Simulation summary

initially clean W(110) surface with O at a coverage of 4.7 × 10¹⁴ cm⁻², recoil ejection of WO2 from the surface, kick along the outward normal to the group WO2 as a whole with ligands that it shared with its neighbours, which has 10 W-W and 4 O-W bonds to the surface and whose W lies 1.15 Å below the highest atom, 0.85 nm² cell at 0 K by r2SCAN molecular dynamics (remark: this method missed its lab check on differences between elements' cohesive energies; the threshold for a recoil of one of its atoms alone could be quite different) => threshold recoil energy (at which the W leaves as W) 13.7 eV
initially clean Al(110) surface with O at a coverage of 1.1 × 10¹⁴ cm⁻², recoil ejection of Al from the surface, kick along the outward normal to the Al atom, which has 6 Al-Al and 1 Al-O bonds to the surface and lies 0.43 Å below the highest atom, 0.90 nm² cell at 0 K by r2SCAN molecular dynamics (remark: this method missed its lab check on differences between elements' cohesive energies) => threshold recoil energy 5.37 eV, ratio of the threshold recoil energy to the frozen-atom removal energy 1.16
Si(100)-(2×1), with one H on each dimer atom, then modified (added HF: 2.5 per nm²), recoil ejection of H from the surface, kick along the outward normal to the H atom, which has 1 H-Si bond to the surface and lies 0.31 Å below the highest atom, 1.18 nm² cell at 0 K by r2SCAN molecular dynamics (remark: this method missed its lab check on differences between elements' cohesive energies) => threshold recoil energy 3.61 eV, ratio of the threshold recoil energy to the frozen-atom removal energy 1.03
HF/Ge(100) at a coverage of 1.6 HF per nm² (starting from the clean p(2×2) buckled-dimer surface), recoil ejection of H from the surface, kick along the outward normal to the H atom, which has 1 H-Ge bond to the surface and lies 0.15 Å below the highest atom, 1.28 nm² cell at 0 K by r2SCAN molecular dynamics (remark: this method missed its lab check on differences between elements' cohesive energies) => threshold recoil energy 3.20 eV, ratio of the threshold recoil energy to the frozen-atom removal energy 1.02
initially bare monoclinic HfO2(-111), then modified (added HF: 0.8 per nm²), recoil ejection of F from the surface, kick along the outward normal to the F atom, which has 2 F-Hf bonds to the surface and lies 0.81 Å below the highest atom, 1.31 nm² cell at 0 K by r2SCAN molecular dynamics (remark: not checked against measurements; the fragment may still share charge with the slab where its flight was stopped) => threshold recoil energy 8.39 eV, ratio of the threshold recoil energy to the frozen-atom removal energy 1.12
initially clean Cu(100) surface with Cl at a coverage of 7.9 × 10¹⁴ cm⁻², recoil ejection of Cl from the surface, kick along the outward normal to the Cl atom, which has 4 Cl-Cu bonds to the surface and is outermost, 1.01 nm² cell at 0 K by r2SCAN molecular dynamics (remark: this method missed its lab check on differences between elements' cohesive energies; the fragment may still share charge with the slab where its flight was stopped) => threshold recoil energy 3.41 eV, ratio of the threshold recoil energy to the frozen-atom removal energy 1.05
initially bare Mo(110), then modified (added F: 1.2 per nm²), recoil ejection of F from the surface, kick along the outward normal to the F atom, which has 3 F-Mo bonds to the surface and is outermost, 0.84 nm² cell at 0 K by r2SCAN molecular dynamics (remark: this method missed its lab check on differences between elements' cohesive energies; the fragment may still share charge with the slab where its flight was stopped) => threshold recoil energy 5.30 eV, ratio of the threshold recoil energy to the frozen-atom removal energy 1.02
Si0.5Ge0.5(100)-(2×1) with one H on each dimer atom, then H replaced by Cl at 6.5 per nm², recoil ejection of GeCl from the surface, kick along the outward normal to the group GeCl as a whole, which has 3 Ge-Si bonds to the surface and whose Ge lies 2.09 Å below the highest atom, 1.22 nm² cell at 0 K by r2SCAN molecular dynamics (remark: not checked against measurements; the threshold for a recoil of one of its atoms alone could be quite different) => threshold recoil energy 7.82 eV, ratio of the threshold recoil energy to the frozen-atom removal energy 1.44
initially bare β-Si3N4(10-10), then modified (added HF: 0.8 per nm²), recoil ejection of SiF from the surface, kick along the outward normal to the group SiF as a whole, which has 3 Si-N bonds to the surface and whose Si lies 1.58 Å below the highest atom, 1.32 nm² cell at 0 K by r2SCAN molecular dynamics (remark: not checked against measurements; the threshold for a recoil of one of its atoms alone could be quite different) => threshold recoil energy 14.6 eV, ratio of the threshold recoil energy to the frozen-atom removal energy 1.18
monoclinic ZrO2(-111), initially bare, with O replaced by 2 Cl at 3.0 per nm², recoil ejection of ZrCl from the surface, kick along the outward normal to the group ZrCl as a whole with ligands that it shared with its neighbours, which has 4 Zr-O, 1 Zr-Cl and 1 Cl-Zr bonds to the surface and whose Zr lies 2.35 Å below the highest atom, 1.33 nm² cell at 0 K by r2SCAN molecular dynamics (remark: not checked against measurements; it probably has to squeeze past another atom; the threshold for a recoil of one of its atoms alone could be quite different) => threshold recoil energy (at which the Zr leaves as ZrClO2) 21.3 eV
initially clean Ru(0001) surface with O at a coverage of 4.0 × 10¹⁴ cm⁻², recoil ejection of Ru from the surface, kick along the outward normal to the Ru atom, which has 9 Ru-Ru and 1 Ru-O bonds to the surface and lies 1.13 Å below the highest atom, 0.76 nm² cell at 0 K by r2SCAN molecular dynamics (remark: this method missed its lab check on differences between elements' cohesive energies; it probably has to squeeze past another atom) => threshold recoil energy 9.36 eV, ratio of the threshold recoil energy to the frozen-atom removal energy 1.08